Simulation summary

- MgTiCu4In2 (P4/mmm), neutral In vacancy (site 1 of 2), 32-atom cell, from the pure elements: DFT-r2SCAN formation enthalpy 1.81 eV
- rhombohedral Ba2ScBiO6 (R-3), nitrogen substitutional on oxygen, 1/18 substitution: WC (remark: doubtful: it includes the strain energy of another functional's geometry) ΔE_sub 4.64 eV
- monoclinic ordered In0.6Al0.4P (C2), (100) facet, 18.1 Å thick: DFT-r2SCAN surface formation energy 1.61 J m⁻²
- PbVO3 (P4mm): DFT (LDA) density of states within about 0.4 eV of the Fermi energy 0.384 states/eV per atom, spin polarisation near the Fermi level 93.44 %, max. atomic spin moment m_s 1.074 Bohr magnetons